{"formula": "low-density amorphous InGaZnO₄ (5.53 g/cm³)", "case": "O atom (bonded to 1 In and 2 Ga; 3.44 Å from the defect) at an O vacancy holding one H (charge +1; as H on metal; the missing O was bonded to 1 Ga and 2 Zn; nearest metals Ga at 1.7 Å, Zn at 2.0 Å, Ga at 3.0 Å, Zn at 3.1 Å and Ga at 3.7 Å)", "xc": "r²SCAN", "remark": "not checked against measurements; a learned potential made the glass; without the cell's charged background, about 0.2 eV higher per unit of positive charge; with the core hole its sign may differ", "ΔE_B(O 1s, initial state) with respect to the pristine-film O average [eV]": 0.24, "ΔE_B(O 1s, initial state) with respect to the same site in the defect-free cell [eV]": -0.06}
{"formula": "indium zinc oxide (amorphous, 1 In per 5 Zn)", "case": "O atom (bonded to 1 In and 3 Zn; 3.35 Å from the defect) at an O vacancy (charge +2; the missing O was bonded to 4 Zn; nearest metals Zn at 1.9 Å, Zn at 2.3 Å, Zn at 2.3 Å, Zn at 2.6 Å and Zn at 3.1 Å)", "xc": "r²SCAN", "remark": "not checked against measurements; a learned potential made the glass; without the cell's charged background, about 0.2 eV higher per unit of positive charge; with the core hole its sign may differ", "ΔE_B(O 1s, initial state) with respect to the pristine-film O average [eV]": 0.14, "ΔE_B(O 1s, initial state) with respect to the same site in the defect-free cell [eV]": 0.05}